gaseous Zr(NEtMe), name: (ethylmethylamido)zirconium by PBE0-D3(BJ)//ωB97X-D3(BJ) (remark: a ground state's spin is unsure) => electronic energy of the quartet relative to the doublet -0.04 eV
gaseous W(OMe)4⁻, doublet, anion of: tetramethoxotungsten by r2SCAN-D4//ωB97X-D3(BJ) => electronic energy of the quartet relative to the doublet 0.37 eV
gaseous Ni(acac)2⁺, doublet, cation of: bis(acetylacetonato)nickel by ωB97M-V//ωB97X-D3(BJ) (remark: a ground state's spin is unsure; spin-contaminated) => electronic energy of the quartet relative to the doublet 0.06 eV
gaseous RuCp, name: (cyclopentadienyl)ruthenium by PBE0-D3(BJ)//ωB97X-D3(BJ) => electronic energy of the quartet relative to the doublet 0.26 eV